Computed values

Calculations on orthorhombic indium oxybromide (InOBr) (Pmmn, orthorhombic) with r2SCAN+rVV10 yield an effective electron mass in the a direction of 0.25 m_0, an electron effective mass along [001] of 0.31 m_0 and a me* along b of 0.32 m_0.